First-principles data

V2Mo3 in Fmmm, #69 by LDA → density of states N(E) averaged over approximately EF ± 0.4 eV 0.661 states/eV per atom